amorphous SiO₂ with one OH group per six Si atoms (Si₃₆O₇₅H₆ model), reaction Si-O + HBr → Si-Br + H-O of one molecule with one Si-O bond, at one 1.61 Å bond picked as typical, with the attacked Si bonded to 4 O, and the leaving O to 2 Si at an angle of 170° to the bond
functional: r²SCAN+rVV10
remark: this method missed its lab check on reaction energies; the glass is a bond-switching model; the attacked bond doesn't fully break
free energy of reaction (each gas at 1 bar, 25 °C): 1.87 eV
free energy of reaction (each gas at 1 bar, 400 °C): 2.47 eV
free energy of reaction (each gas at 1 bar, 900 °C): 3.23 eV

amorphous GeS₂ network, reaction S-S + HCl → S-Cl + H-S of one molecule with one S-S bond, at one 2.06 Å bond picked for a low product, with the attacked S bonded to 1 S and 1 Ge, and the leaving S to 1 S and 1 Ge at an angle of 114° to the bond
functional: r²SCAN+rVV10
remark: this method missed its lab check on reaction energies; a learned potential made the glass
free energy of reaction (each gas at 1 bar, 25 °C): 0.18 eV
free energy of reaction (each gas at 1 bar, 400 °C): 0.69 eV
free energy of reaction (each gas at 1 bar, 900 °C): 1.33 eV

amorphous ZnSnO₃ network, reaction Sn-O + H2 → Sn-H + H-O of one molecule with one Sn-O bond, at one 2.09 Å bond picked as typical, with the attacked Sn bonded to 6 O, and the leaving O to 2 Sn and 1 Zn at angles of 98° and 108° to the bond
functional: r²SCAN+rVV10
remark: this method missed its lab check on reaction energies; a learned potential made the glass; other bonds change too; the search is unsure in glasses with a metal; reducing the cations instead may be far more favourable
free energy of reaction (each gas at 1 bar, 25 °C): 2.23 eV
free energy of reaction (each gas at 1 bar, 400 °C): 2.72 eV
free energy of reaction (each gas at 1 bar, 900 °C): 3.39 eV

a-SiOₓ (x = 1.75, Si₄₀O₇₀ model), reaction Si-O + HCl → Si-Cl + H-O of one molecule with one Si-O bond, at one 1.65 Å bond picked for a low transition state, with the attacked Si bonded to 3 O and 1 Si, and the leaving O to 2 Si at an angle of 146° to the bond
functional: r²SCAN+rVV10
remark: this method missed its lab check on reaction energies; the glass is a bond-switching model
free energy of reaction (each gas at 1 bar, 25 °C): 0.45 eV
free energy of reaction (each gas at 1 bar, 400 °C): 1.02 eV
free energy of reaction (each gas at 1 bar, 900 °C): 1.74 eV

amorphous SrTiO₃ network, reaction Ti-O + H2 → Ti-H + H-O of one molecule with one Ti-O bond, at one 1.8 Å bond picked as typical, with the attacked Ti bonded to 4 O, and the leaving O to 1 Ti and 4 Sr at angles of 83°, 86°, 106° and 120° to the bond
functional: r²SCAN+rVV10
remark: this method missed its lab check on reaction energies; a learned potential made the glass; other bonds change too; the search is unsure in glasses with a metal; reducing the cations instead may be far more favourable; the attacked bond doesn't fully break
free energy of reaction (each gas at 1 bar, 25 °C): 1.90 eV
free energy of reaction (each gas at 1 bar, 400 °C): 2.40 eV
free energy of reaction (each gas at 1 bar, 900 °C): 3.07 eV